crystal  system  functional  remark  result
(0001) facet of wurtzite-type ZnO bearing 5.6 bridging hydroxyl (OH) groups per square nanometer  reaction Hf(NMe2)4 → Hf(NMe2)3* + NMe2* (Hf(NMe2)4 = tetrakis(dimethylamido)hafnium) at a full inhibitor layer of butanethiol (bound by BuSH + OH* → C4H9S* + H2O; 5.5 per nm²), lateral cell area 1.44 nm², under 10 Pa of gas  transition-state theory on rev-vdW-DF2//r2SCAN+rVV10  not checked against measurements; from a constrained structure, not a true saddle; the polar slab has an unscreened field; with estimated vibrations  log10 k$_{fwd}$ (k$_{fwd}$ in s⁻¹, adsorbed reactant) at 250 °C -94.0
a-Si$_3$N$_4$ with 4.3 NH$_2$/nm² and 4.3 NH/nm²  reaction [C2H4S2]H* + Hf(NMe2)4 → [C2H4S2]Hf(NMe2)3* + HNMe2 (Hf(NMe2)4 = tetrakis(dimethylamido)hafnium) at a full inhibitor layer of 1,2-ethanedithiol (bound by ethanedithiol + NH2* → C2H5S2* + NH3; 3.4 per nm²), less one molecule per cell,, lateral cell area 1.16 nm², under 10 Pa of gas  transition-state theory on ωB97M-V//r2SCAN+rVV10  not checked against measurements; its edge-sharing tetrahedra may be unusually reactive; one patch of a glass that a learned potential made; the reference layer relaxed to a lower form; the slab has a lower form; with estimated vibrations  Arrhenius activation energy of the reaction from the adsorbed state at 250 °C 0.38 eV; log10 k$_{fwd}$ (k$_{fwd}$ in s⁻¹, adsorbed reactant) at 250 °C 9.4; log10 k$_r$ (reverse reaction, k$_r$ in s⁻¹) at 250 °C 6.2; log10 of the probability of reaction per gas-surface collision at 250 °C -1.2
a-Ta$_2$O$_5$ slab with 4.7 surface OH per nm²  H2O adsorbed on a full inhibitor layer of ethanol (bound by EtOH + OH* → C2H5O* + H2O; 4.7 per nm²), 1.27 nm² supercell  transition-state theory on r2SCAN+rVV10  this method missed its lab check on layers' densities and losses; one patch of a glass that a learned potential made; the slab has a lower form  Arrhenius activation energy of molecular desorption at 250 °C 0.59 eV; base-10 logarithm of the Arrhenius A factor for non-dissociative desorption in s⁻¹ at 250 °C 16.4; decadic logarithm of the molecular desorption rate constant in s⁻¹ at 150 °C 9.3; decadic logarithm of the molecular desorption rate constant in s⁻¹ at 250 °C 10.7; decadic logarithm of the molecular desorption rate constant in s⁻¹ at 350 °C 11.6; decadic logarithm of the molecular desorption rate constant in s⁻¹ at 450 °C 12.2
a-HfO$_2$ slab with 6.7 surface OH per nm²  reaction HfCl4 → HfCl3* + Cl* at a full inhibitor layer of butyl(dimethylamino)dimethylsilane (bound by SiMe2(nBu)(NMe2) + H* → SiC6H15* + C2H7N; 2.5 per nm²), lateral cell area 1.19 nm², under 10 Pa of gas  transition-state theory on optB88-vdW//r2SCAN+rVV10  not checked against measurements; from a constrained structure, not a true saddle; in the adsorbed product the ligand only bridges to the surface; one patch of a glass that a learned potential made; other bonds change too; the top may be a constrained point on the way into the layer; the top of the way in, as none of the reaction's own was located; with estimated vibrations  log10 k$_r$ (reverse reaction, k$_r$ in s⁻¹) at 250 °C -9.7
amorphous WO$_3$ surface bearing 4.1 OH groups per square nanometer, a model of the native oxide on W metal  reaction O-[C6H11]* + HfCl4 → O-HfCl3* + [C6H11]Cl at a full inhibitor layer of 3-hexyne (bound by hexyne + H* → C6H11*; 2.7 per nm²), lateral cell area 1.46 nm², under 10 Pa of gas  transition-state theory on HSE06-D3(BJ)//r2SCAN+rVV10  not checked against measurements; from a constrained structure, not a true saddle; one patch of a glass that a learned potential made; with estimated vibrations  log10 k$_{fwd}$ (k$_{fwd}$ in s⁻¹, adsorbed reactant) at 250 °C -7.0
amorphous SiO2 with 4.1 OH per nm²  reaction O-H* + MoCl5 → O-MoCl4* + HCl at a full inhibitor layer of benzoic acid (bound by PhCOOH + OH* → C7H5O2* + H2O; 3.4 per nm²), 1.45 nm² cell, gas at 10 Pa  transition-state theory on HSE06-D3(BJ)//r2SCAN+rVV10  not checked against measurements; a higher saddle may lie on the way; one patch of a glass that a learned potential made; the slab has a lower form; with estimated vibrations  log10 of the site-normalised net rate (s⁻¹) at 250 °C, parallel reactions not considered -24.4; log10 of the site-normalised net rate (s⁻¹) at 400 °C, parallel reactions not considered -19.1; log10 of the site-normalised net rate (s⁻¹) at 550 °C, parallel reactions not considered -15.7
amorphous MoO$_3$ with an OH density of 4.1 nm⁻², as a model of native Mo oxide  MoCl5 adsorbed on a full inhibitor layer of pyridine (bound by pyridine → C5H4N* + H*; 2.0 per nm²), 1.46 nm² supercell  HSE06-D3(BJ)//r2SCAN+rVV10  not checked against measurements; includes a rearrangement of the surface; its electronic state is in doubt; one patch of a glass that a learned potential made  adsorption energy for molecular (undissociated) adsorption, negative if favorable -1.82 eV
amorphous Al2O3 with 7.2 F per nm²  reaction F* + HfCl4 → Cl* + HfFCl3, 1.11 nm² cell, gas at 10 Pa  transition-state theory on r2SCAN+rVV10  this method missed its lab check on sticking probabilities; a higher saddle may lie on the way; a lower path may exist; includes a rearrangement of the surface; one patch of a glass that a learned potential made; other bonds change too; the product can fall back, so it assumes a further step that takes 1 s; the saddle may be that of another motion; the slab has a lower form  log10 of the site-normalised net rate (s⁻¹) at 150 °C, parallel reactions not considered 1.5; log10 of the site-normalised net rate (s⁻¹) at 350 °C, parallel reactions not considered 3.9; log10 of the site-normalised net rate (s⁻¹) at 450 °C, parallel reactions not considered 3.6
bare Co(0001) slab  H2O adsorbed on a full inhibitor layer of acetic acid (bound by AcOH → C2H3O2* + ½ H2; 6.8 per nm²), 1.47 nm² supercell  transition-state theory on optB88-vdW//r2SCAN+rVV10  r2SCAN+rVV10 missed its lab check on layers' densities and losses  Arrhenius activation energy of molecular desorption at 250 °C 0.48 eV; decadic logarithm of the molecular desorption rate constant in s⁻¹ at 150 °C 10.7; decadic logarithm of the molecular desorption rate constant in s⁻¹ at 250 °C 11.8; decadic logarithm of the molecular desorption rate constant in s⁻¹ at 350 °C 12.6; decadic logarithm of the molecular desorption rate constant in s⁻¹ at 450 °C 13.1
bare Pt(111) slab  reaction C4H9S* → C4H8 + SH* at a full inhibitor layer of butanethiol (bound by BuSH → C4H9S* + ½ H2; 5.4 per nm²), 1.67 nm² supercell  r2SCAN+rVV10  the reference surface relaxed to a lower form  lower bound for the imaginary normal-mode frequency of the first-order saddle point 678 cm⁻¹
clean (100)-oriented TiN surface  reaction RuO4 → RuO3* + O* at a full inhibitor layer of acetic acid (bound by AcOH → C2H3O2* + ½ H2; 5.6 per nm²), less one molecule per cell,, lateral cell area 1.78 nm², under 10 Pa of gas  transition-state theory on optB88-vdW//r2SCAN+rVV10  not checked against measurements; an unconfirmed saddle; its electronic state is in doubt; the product can fall back, so it assumes a further step that takes 1 s; with estimated vibrations  log10 of the site-normalised net rate (s⁻¹) at 150 °C, parallel reactions not considered -6.6; log10 of the site-normalised net rate (s⁻¹) at 250 °C, parallel reactions not considered -5.2; log10 of the site-normalised net rate (s⁻¹) at 350 °C, parallel reactions not considered -4.2
bare Ru(0001) slab  bis(ethylcyclopentadienyl)ruthenium adsorbed on a full inhibitor layer of butylsilane (bound by SiH3(nBu) → SiC4H10* + H2; 6.3 per nm²), 1.57 nm² supercell  transition-state theory on r2SCAN+rVV10  not checked against measurements; the reference layer relaxed to a lower form; with estimated vibrations  Arrhenius activation energy of molecular desorption at 250 °C 0.57 eV; base-10 logarithm of the Arrhenius A factor for non-dissociative desorption in s⁻¹ at 250 °C 18.2; decadic logarithm of the molecular desorption rate constant in s⁻¹ at 150 °C 11.4; decadic logarithm of the molecular desorption rate constant in s⁻¹ at 250 °C 12.7
H-passivated Ge(100)-2×1 with each dimer atom bonded to one H  reaction Ge-H* + Hf(NMe2)4 → Ge-NMe2* + HfH(NMe2)3 (Hf(NMe2)4 = tetrakis(dimethylamido)hafnium), 1.28 nm² supercell  ωB97M-V//r2SCAN+rVV10  r2SCAN+rVV10 missed its lab check on barriers; a lower path may exist  activation energy from the adsorbed state 0.96 eV; ΔE$_{TS}$ (vs. separated reactants) 0.16 eV
bare W(110) slab  reaction Mo(MeCp)(CO)2(NO) → Mo(MeCp)(CO)2(NO)* (between the inhibitors; Mo(MeCp)(CO)2(NO) = dicarbonyl(methylcyclopentadienyl)(nitrosyl)molybdenum) at a full inhibitor layer of butanethiol (bound by BuSH → C4H9S* + ½ H2; 6.1 per nm²), less one molecule per cell,, 1.48 nm² supercell  r2SCAN+rVV10  not checked against measurements; the reference layer relaxed to a lower form; the top may be a constrained point on the way into the layer  ΔE$_{TS}$ (vs. separated reactants) 0.61 eV; activation energy from the adsorbed state 1.26 eV
bare Cu(111)  reaction HfCl4 → HfCl3* + Cl* at a full inhibitor layer of phenylphosphonic acid (bound by PhPO3H2 → PC6H6O3* + ½ H2; 4.7 per nm²), less one molecule per cell,, 1.48 nm² cell  r2SCAN+rVV10  not checked against measurements; the inhibitors move aside, over an unknown barrier  reaction energy from the separated reactants to the adsorbed products -2.09 eV
native-oxide model for ruthenium consisting of a disordered RuO$_2$ layer on Ru(0001) with 3.8 OH per square nanometre  bis(tert-butylimido)bis(dimethylamido)molybdenum adsorbed, lateral cell area 1.57 nm², under 10 Pa of gas  transition-state theory on optB88-vdW//r2SCAN+rVV10  not checked against measurements; includes a change of the surface's moments; its electronic state is in doubt; one patch of a glass that a learned potential made  log10 of the equilibrium site occupancy (fraction of sites) by the intact molecule at 250 °C, neglecting reactions 0.0